{"compound": "BiZn2RhO5", "space_group": "Cmcm", "method": "r2SCAN+rVV10", "heat of formation [eV per atom]": -1.35}